Computed values

TiSn₃SSe₇ (space group Cm); r²SCANh; theoretical energy band gap 0.56 eV
Zn₂Ag₂Sr₃Sb₄ (space group P3̄m1); DFT-LDA; theoretical energy band gap 0.00 eV
Ni₂Nb₅ (space group I4/mmm), cell parameters taken from Nb₅Pd₂; HSEsol; theoretical energy band gap 0.00 eV
Ca3La3As2PS3 (space group Cm); HSE06 hybrid DFT; theoretical energy band gap 1.30 eV
Ti2V2C3 (space group R3m), -2% biaxial strain in the (0001) plane; rev-vdW-DF2; theoretical energy band gap 0.00 eV
ZrW2 (space group Fd-3m); optB88-vdW; theoretical energy band gap 0.00 eV [experimental value: band gap 0 eV (a metal, no gap)]
Sn₂TiS₆ (space group R3̄); HSE06+D3(BJ); theoretical energy band gap 0.96 eV
xenon (space group Im3̄m), P = 1.5 GPa; LMBJ; theoretical energy band gap 8.47 eV [experimental value: Xe (solid, Fm-3m) at ambient pressure: band gap 9.3 eV (55 K)]
Ta₃Ba₄NaO₁₂ (space group Im3̄m), [110], [001] shear strain component = +1.5%; HSE06 hybrid DFT; theoretical energy band gap 4.63 eV
Nb2VW (space group P4/mmm); HSE06 hybrid DFT; theoretical energy band gap 0.00 eV
helium (space group Im3̄m), P = 1.5 GPa; PBEsol+D3(BJ); theoretical energy band gap 17.76 eV
PdRuHf₂P₂ (space group I4̄2d); GW (G0W0@r²SCAN); theoretical energy band gap 1.06 eV
InAg₂SbSe₄ (space group I4̄m2), +0.5% equibiaxial strain in (001); HSE06 hybrid DFT; theoretical energy band gap 0.00 eV
V6TeSe (space group R-3); MS0; theoretical energy band gap 0.00 eV
TiSn₂S₄Se₂ (space group P3m1); AK13; theoretical energy band gap 0.48 eV
PbCoGdSi₂ (space group Ama2); HISS; theoretical energy band gap 0.00 eV